Simulation summary

CdSbS2Br in C2/m / strained cells' levels (r2SCAN, without spin-orbit coupling) / deformation potential constant for holes: 1.6 eV
AlGeO3 in P-31m, temperature: 300 / Boltzmann equation in PET-MAD, on a structure that the potential relaxed and DFT didn't / ratio of coherences' conductivity κC to total lattice thermal conductivity at room temperature (Boltzmann equation, machine-learned force field): 1.08 % / MLIP-BTE ratio of four-phonon to total scattering for heat-conducting modes at room temperature: 2.0 % / Λ50 at room temperature (phonon BTE, MLIP): 234.2 nm / MLIP lattice thermal conductivity in the a direction at room temperature from the phonon BTE: 51.30 W/m·K / κL along b at room temperature (BTE, MLIP): 51.30 W/m·K / c-axis κ_lat at room temperature from Boltzmann transport with a machine-learned force field: 23.47 W/m·K